DFT results

compound, space group, system, theory, remark, result
4H-SiC, P63mc, "interstitial N next to interstitial N, 4H polytype, charge +1, spin 1/2, about C1 symmetry", PBEsol on HSE06 geometries, this charge is never the stable one, net spin on all the C atoms 0.43 electrons; net spin on all the N atoms 0.33 electrons; net spin on all the Si atoms 0.24 electrons
Li + Zn system (two neutral atoms in free space), -, "head-on impact, CM-frame energies, lowest electronic state obtained", scalar-relativistic Hartree-Fock, not checked against measurements, distance of closest approach (at 1000 eV) 0.2658 Å; distance of closest approach (at 3000 eV) 0.1576 Å
α-cristobalite SiO2(101) with 4.9 single silanols per nm², -, "etch step (*CH2)(*O)2SiF + H(g) → (*O)2SiF• + *CH3 (H• breaking the Si-C back bond, from the C side; CH2 in place of one of the site's O neighbours), 1.63 nm² cell", r2SCAN+rVV10, the product probably lies well above its usual form, length of the new C-H bond in the product 1.10 Å
Cr single atom + 2 V_Se2 (adjacent columns) in free-standing 1H-MoSe₂ monolayer, -, -, r2SCAN+rVV10, this method missed its lab check, "binding energy (at its deepest site, against the free atom, positive if bound) 3.24 eV; energy relative to the free atom (at the transition state for passing through) -2.81 eV; energy relative to bulk Cr (at its deepest site) 0.51 eV; energy relative to bulk Cr (at the transition state for passing through) 0.93 eV; energy relative to an adatom on the pristine sheet (at its deepest site) -2.09 eV; energy relative to an adatom on the pristine sheet (at the transition state for passing through) -1.66 eV"
clean W(110), -, "reaction Mo(NtBu)2(NMe2)2 → Mo(NtBu)(NMe2)2* + NtBu* (Mo(NtBu)2(NMe2)2 = bis(tert-butylimido)bis(dimethylamido)molybdenum) at a full inhibitor layer of ethanol (bound by EtOH → C2H5O* + ½ H2; 6.7 per nm²), less one molecule per cell,, 1.48 nm² supercell", r2SCAN+rVV10, "not checked against measurements; from a constrained structure, not a true saddle; its electronic state is in doubt; the reference layer relaxed to a lower form", "transition-state energy (relative to the separated reactants) 5.15 eV; activation barrier (from the adsorbed state) 6.01 eV; shift of the transition-state energy by the inhibitor (inhibited less uninhibited surface, each at its best site) 10.33 eV"
ruthenium (Ru), P6₃/mmc, "V_Ru at a basal-plane edge dislocation with an ⟨a⟩ Burgers vector, slip vector 1/3⟨11-20⟩, slip plane (0001), line sense along ⟨1-100⟩, linear defect density 1 per 9.3 Å", RPBE on PBEsol geometries, the same calculation in r2SCAN missed its lab check in other metals, binding energy to the dislocation (positive if they attract) 1.88 eV
gas-phase dissociative ionization e⁻ + SnCl2(OEt) → SnCl2 + OEt⁺ (rearranged) + 2 e⁻, -, -, B2GP-PLYP-D3(BJ)//ωB97X-D3(BJ), not checked against measurements, thermochemical threshold energy at 0 K 7.60 eV
CrB-type HfAl, Cmcm, -, r2SCAN+SOC + Boltzmann transport, the same calculation in r2SCAN missed its lab check, phonon-limited resistivity at 295 K (along a) 14.8 μΩ cm; phonon-limited resistivity at 295 K (along b) 41.9 μΩ cm; phonon-limited resistivity at 295 K (along c) 36.3 μΩ cm; phonon-limited resistivity at 295 K (averaged over directions) 25.2 μΩ cm
ZrO₂ (Pca2₁) doped with C at 3.12% of the cation sublattice, -, "zero stress, one Zr₃₁CO₆₄ special quasirandom structure (SQS)", DFT (r2SCAN), not checked against measurements, Hill bulk modulus 197 GPa; Hill shear modulus 98 GPa
dissociation of adsorbed CH₃C(O)CHC(CH₂)O into adsorbed CH₃CCHC(CH₂)O and O on the Ni/Si-terminated NiSi(111) surface, -, -, optB88-vdW//rev-vdW-DF2, "the same calculation in rev-vdW-DF2 missed its lab check; the barrier may be far too high, as the path may not begin at the reactant's lowest pose", activation barrier from the adsorbed reactant 0.73 eV
the reaction SiFCH3* → SiCH3* + F* on Mo(110), -, -, rev-vdW-DF2, not checked against measurements, reaction energy (each species adsorbed separately) -0.54 eV
pristine RuAl(110), -, "C atom (in C2H5Ga; bonded to 2 H, C and Ga) of reacted GaEt3 (split into C2H5Ga (on Al and Ru) and 2 × C2H5 (on Ru)), coverage 1.00 × 10¹⁴ cm⁻²", r2SCAN on r2SCAN+rVV10 geometries, other products may be lower, "Bader charge of C (ground state) -0.33 e; Bader charge of C (with the core hole, counting its charge) -1.14 e; adsorbate's gain of Bader electrons with the core hole (which overstates the charge transfer) 0.87"
reaction Co(iPr-dad)2(g) + 2 SiH4(g) → CoSi2(s) + 8/3 CH3CCH(g) + 2 CH3CN(g) + C2H4(g) + 2 HCN(g) + 26/3 H2(g), -, "iPr-dad: 1,4-diisopropyl-1,4-diazabutadiene", ωB97M(2) with measured sublimation enthalpies and rev-vdW-DF2's formation energy of the solid, the same calculation in ωB97M-V missed its lab check, reaction enthalpy at 298 K 8.62 eV
amorphous Si₃N₄ functionalized with fluorine at 4.3 atoms/nm² and NH at 4.3 groups/nm², -, "reaction F* + HfCp(NMe2)3 → NMe2* + Hf(C5H5)F(NMe2)2 (HfCp(NMe2)3 = (cyclopentadienyl)tris(dimethylamido)hafnium), 1.16 nm² supercell", r2SCAN+rVV10, not checked against measurements; its edge-sharing tetrahedra may be unusually reactive; one patch of a glass that a learned potential made; the product isn't quite the equation's; the slab has a lower form, reaction energy (from the separated reactants to the separated products) -0.63 eV
ZrO₂ (Pca2₁) doped with Ti at 6.25% of the cation sublattice, -, "film orientation (001), biaxial strain +3%, one Zr₃₀Ti₂O₆₄ SQS, switching path: uniform, via Pbcm, oxygen through the cation planes", DFT (PBEsol), not checked against measurements, "switching barrier 153.8 meV per formula unit; energy of the reversed state relative to the start, with the dopants left in place 0.2 meV per formula unit; spontaneous polarization (half the charge switched along c) 78.0 μC/cm²"
gas-phase dissociative electron attachment e⁻ + (COF)2 → FCO⁻ (much stretched) + FCO, -, parent molecule: oxalyl fluoride, PBE0-D3(BJ)//ωB97X-D3(BJ), not checked against measurements, thermochemical threshold energy at 0 K 1.53 eV